HSE06 gives BaZnGe (space group P63/mmc) (+2.4% biaxial strain in the (0001) plane) a lowest optical phonon frequency at Γ (imaginary shown as negative) of 64.28 cm^-1. r²SCAN predicts that wolframite-type NiMoO4 (uniaxial strain ∥ [100]: +2.4%, transverse dimensions constant) (remark: not the ground state) has a lowest optical phonon frequency at Γ (imaginary shown as negative) of 99.66 cm^-1. PBEsol predicts that HfPd3Zn2 (space group P4/mmm, no. 123) has a DOS within ~0.4 eV of EF of 0.437 states/eV per atom and a maximum phonon frequency at Γ (simulation cell) of 199.4 cm^-1. SevenNet-0 (machine-learned potential) gives MnFeO3 (space group R3, no. 146) (remark: without LO-TO splitting) a highest optical phonon frequency at Γ of 469 cm^-1. rev-vdW-DF2 predicts that BaSr3Te4 (space group P4/mmm, no. 123) has an electron band mass of 0.30 m_0. WC predicts that Nb2Co (space group I4/mmm, no. 139) has a net magnetic moment μ of 0.21 μB per atom. HSE06+D3(BJ) gives PtNO2F6 (space group Cmmm, no. 65) (remark: doubtful: it relaxed to a cell whose proportions differ from the given one's by over 8%) a ΔEf of -0.92 eV atom⁻¹. Stillinger-Weber (force field) gives CdHg4Se5 (space group Imm2, no. 44) a lowest optical phonon frequency at Γ (imaginary shown as negative) of 41.01 cm^-1. PBEsol gives MgAl2Se3S (space group Cm, no. 8) an average high-frequency dielectric constant of 5.454 and a n_avg (long-wavelength limit, mean over directions) of 2.335. PBEsol gives InGeS (space group P4/nmm, no. 129) (using the YGeS cell parameters) a DOS within ~0.2 eV of EF of 0.367 states/eV per atom. PET-OMat-S (machine-learned potential) gives Ta2NbCN2 (space group Pm, no. 6) a V/N of 11.8 Å3/atom. HSE06 gives Ag2InGaSe2Te2 (space group C2, no. 5) (biaxial ε∥ = +1%, (001) plane) a distance from selenium to the furthest atom in its first coordination sphere of 2.766 Å and a strain component in the direction normal to (001) of -0.829 %.